ZrRuSi [P-62m]
functional: r²SCAN
density: 7.69 g/cm³
energy above competing phases: 10 meV/atom
cohesive energy: 6.54 eV/atom
states at Fermi level: 0.43 per eV per atom

Ti4O3N [Pm-3m], (110) surface plane
functional: r²SCAN
remark: perhaps lowered by a distortion
surface energy: 1.58 J/m²

K2NbSbO6 [Fm-3m]
functional: G0W0 with spin-orbit coupling
computed band gap: 4.56 eV

NaCa2Mg5AlP6 [P3m1]
functional: a learned potential, on a structure that the potential relaxed and DFT didn't
volume by a learned potential, on a structure that it relaxed and DFT didn't: 21.22 Å³ per atom
formation energy by a learned potential, on a structure that it relaxed and DFT didn't: -0.946 eV per atom
energy above rivals by a learned potential, on a structure that it relaxed and DFT didn't: 55 meV per atom

TiTa3N4 [Pm-3m]
functional: r²SCAN
net magnetic moment: 0.00 μB per atom

LiGaAl2O5 [Ima2]
functional: r²SCAN
formation energy: -2.69 eV per atom

Ti3Fe2Ru [P-3m1]
functional: r²SCAN
resistivity at 300 K of a square wire 8 nm wide in r2SCAN: 29.0 μΩ cm

Gd2Po2O7 [Fd-3m]
functional: r²SCAN
volume: 14.9 Å³ per atom